Simulation summary

Task: estimate the HSE06 result for Na2Sr3(O2)4 (C2/c, no. 15).
Answer: theoretical smallest direct gap 4.63 eV, theoretical band gap with SOC 4.63 eV, theoretical density 3.88 g/cc and energy above the convex hull of competing phases 13 meV per atom

Q: What does r²SCAN+U+rVV10 give for CuV2F12 (P-1, no. 2)?
A: The theoretical smallest direct gap is 1.23 eV.

Task: estimate the HSE06 result for InGaTe2 (R3m).
Answer: theoretical smallest direct gap 1.89 eV

Q: What does HSE06+D3 give for LaCu3S3 (R-3c, no. 167)?
A: The theoretical smallest direct gap is 1.49 eV, the theoretical band gap with SOC is 0.70 eV, the theoretical density is 6.01 g/cc and the energy above the convex hull of competing phases is 114 meV per atom.

Q: What does r²SCAN+rVV10 give for Pb5Bi4Te5 (Imm2, no. 44) (treated as non-magnetic)?
A: The theoretical smallest direct gap is 0.14 eV.

Task: estimate the HSE06 result for Na3InO3 (P-1, no. 2).
Answer: theoretical smallest direct gap 2.98 eV and theoretical density 3.45 g/cc

Q: What does HSE06 give for Ca2MgScAlSiS8 (P21/m, no. 11)?
A: The theoretical smallest direct gap is 3.57 eV.

Task: estimate the PBE0 result for Cs4TlPb2BiF12 (R-3, no. 148).
Answer: theoretical smallest direct gap 5.35 eV, theoretical band gap with SOC 4.43 eV, theoretical density 5.62 g/cc and energy above the convex hull of competing phases 5 meV per atom